At the r²SCAN level, orthorhombic Mg₁₂TeS₁₁ in No. 47 shows a bulk modulus of 75 GPa.
At the r²SCAN level, B37N35 in Pm shows a bulk modulus of 117 GPa.
At the r²SCAN level, orthorhombic Be₂Al₃As₃Te₂ in No. 44 shows a bulk modulus of 67 GPa.
According to r²SCAN, Ca4Al6O13 in I-43m has a bulk modulus of 101 GPa.
At the r²SCAN level, tetragonal Y₂AlSi₂ in No. 127 shows a bulk modulus of 93 GPa.
According to GGA-PBEsol, monoclinic Sc₂Zr₉MoN₁₂ in No. 12 has a bulk modulus of 265 GPa.
At the r²SCAN level, CaLa2Al2TiO9 in P3c1 shows a bulk modulus of 198 GPa.
According to r²SCAN, cubic Nd₂Hf₂O₇ in No. 227 has a bulk modulus of 183 GPa.
According to r²SCAN, triclinic Sc₂Nb₅C₅ in No. 2 has a bulk modulus of 197 GPa.
At the r2SCAN+rVV10 level, monoclinic Sn₃O₄F₄ in No. 14 shows a bulk modulus of 49 GPa.
According to r²SCAN, orthorhombic Ba₂Ni₂SnP in No. 36 has a bulk modulus of 55 GPa.
According to r2SCAN+U+rVV10, monoclinic Co(PO₂Cl₂)Cl·H₂O in No. 14 has a bulk modulus of 21 GPa.